Computed values

BaCu2SiS3Se [P1, no. 1], using the BaCu2GeS3Se cell parameters | GGA-PBEsol | computed band gap: 1.35 eV